HSE06 predicts that an O vacancy with added H and F near the interface of SiO2 on Si0.75Ge0.25(001) strained to Si (0.3 Å into the Si0.75Ge0.25 from interface 1) (remark: one site in one model; not checked against measurements) has a binding energy (positive if bound) relative to a free H atom and a free F atom (charge 0 before and after) of 7.36 eV, a binding energy (positive if bound) relative to a free H atom and a free F atom (Fermi level at the VBM of Si0.75Ge0.25) of 7.36 eV, a binding energy (positive if bound) relative to a free H atom and a free F atom (Fermi level at mid-gap of Si0.75Ge0.25) of 7.36 eV and a binding energy (positive if bound) relative to a free H atom and a free F atom (Fermi level at the CBM of Si0.75Ge0.25) of 7.36 eV. HISS gives an O vacancy with added H and F near the interface of amorphous HfO2 on amorphous InGaZnO4 (0.0 Å into the amorphous HfO2 from interface 1) (remark: one site in one model; includes a wider rearrangement of the stack; a lower structure may be missing; not checked against measurements) a binding energy (positive if bound) relative to a free H atom and a free F atom (charge +2 before and after) of 7.48 eV, a binding energy (positive if bound) relative to a free H atom and a free F atom (Fermi level at the VBM of amorphous InGaZnO4) of 7.48 eV, a binding energy (positive if bound) relative to a free H atom and a free F atom (Fermi level at mid-gap of amorphous InGaZnO4) of 7.48 eV and a binding energy (positive if bound) relative to a free H atom and a free F atom (Fermi level at the CBM of amorphous InGaZnO4) of 7.48 eV.